Calculated properties

- NaRuF6 (R-3), +0.5% biaxial strain in the (0001) plane: r2SCANh computed electronic band gap 3.2 eV
- Ba4HIN2 (R-3m), under uniaxial strain of +1.5% in the [0001] direction: DFT-r2SCAN static dielectric constant κ 56
- KRbTe (F-43m): DFT-HSE06 ΔHf -1.1 eV atom⁻¹
- AlAuSSe (P-1): DFT-PBEsol bulk modulus K 74 GPa